Calculated properties

With GGA-PBE, we obtain for L12 Ni₃Mn(111) (6.1 Å film) a density of electronic states g(E) within roughly 0.2 eV on either side of the Fermi level of 1.260 states/eV per atom, a spin polarization near E_F of -31.77 % and a largest atomic spin magnetic moment of 3.479 μB. With GGA-PBEsol, we obtain for a slab cut parallel to the (110) plane of gallium bismuthide (GaBi) (about 13 Å thick, with As for the outermost Bi) (remark: doubtful) a density of electronic states g(E) within roughly 0.2 eV on either side of the Fermi level of 0.079 states/eV per atom. Calculations on a slab cut parallel to the (110) plane of MgZnO₂ (about 8 Å thick ({100} on the underlying cubic axes), with Fe for the outermost Zn) with GGA-PBEsol yield a density of electronic states g(E) within roughly 0.2 eV on either side of the Fermi level of 0.420 states/eV per atom, a spin polarization near E_F of -85.59 % and a largest atomic spin magnetic moment of 3.361 μB. Calculations on PtNi₂Cu₂Al₅ [P3m1] with SCAN yield a density of electronic states g(E) within roughly 0.2 eV on either side of the Fermi level of 0.302 states/eV per atom.